Computed values

We ran r²SCAN+rVV10 on the band of the Ge-Cl stretch of Cl bonded to Ge (one mode per cell) at the reacting site after the step SiH3Cl(g) → SiH3* + Cl* (at the two atoms of one dimer (bare Ge and bare Ge)) on Si(001)-(2×1):H surface (termination intact outside the sites involved) (2.4 nm² cell) (remark: the product may have lower forms) and found that its harmonic vibrational frequency is 375 cm^-1 and its harmonic freq. (deuterated, H → D) is 370 cm^-1.
When the band of the Si-O stretch of O bonded to Ga and Si (one mode per cell) at the reacting site after the step O-H* + GaMe3 → O-GaMe2* + CH4 on α-cristobalite SiO2(101) surface with 4.9 single silanol groups per nm² (1.6 nm² cell) is calculated with rev-vdW-DF2 (remark: such values missed their lab check in r2SCAN+rVV10; the product may have lower forms), the harmonic vibrational frequency is 977 cm^-1.